ZrMgLi2O4 (space group I-4m2) by HSE06 => calculated bandgap energy 4.77 eV
CoRhS4 (space group P21/c) by r²SCAN => density ρ 5.34 g/cc, signed distance to the hull of all other phases (positive above) 6 meV atom⁻¹, cohesive energy (E_coh) 4.18 eV/atom, density of states at the Fermi level 0.23 per eV per atom